At the r2SCAN+rVV10//rev-vdW-DF2 level, NH3 adsorbed on the Rh(211) surface with 1.7 preadsorbed EtCp ligands per nm² (slab cell with a surface area of 1.78 nm²) (remark: the same calculation in rev-vdW-DF2 missed its lab check on clean surfaces; the slab's lower magnetic state isn't used) shows an adsorption energy ΔE_ads (exothermic negative) of -1.10 eV.
At the RPBE//rev-vdW-DF2 level, Al(C2H5)3 adsorbed on Al/Rh-terminated RhAl(110) precovered with 4.0 C2H5 per nm² (1.01 nm² cell) (remark: the same calculation in rev-vdW-DF2 missed its lab check on clean surfaces; it may split as it lands) shows an adsorption energy ΔE_ads (exothermic negative) of 1.48 eV and an adsorption energy relative to that on the clean surface (positive = destabilized) of 1.64 eV.
At the RPBE//rev-vdW-DF2 level, BH3* on Ir(111) bearing 2.5 pre-adsorbed N,N′-dimethylacetamidinate (Me-amd) ligands per nm² (1.61 nm² cell, Me-amd: N,N'-dimethylacetamidinate) (remark: the same calculation in rev-vdW-DF2 missed its lab check on clean surfaces) shows an adsorption energy ΔE_ads (exothermic negative) of -2.03 eV.
At the rev-vdW-DF2 level, Mo(C6H6)2 adsorbed on Mo(321) precovered with 10.8 O per nm² (1.67 nm² cell) (remark: this method missed its lab check on clean surfaces; includes a transfer of charge that depends on the cell, and is probably overstated; an adsorbed state may be short-lived; it may split as it lands) shows an adsorption energy ΔE_ads (exothermic negative) of -1.48 eV.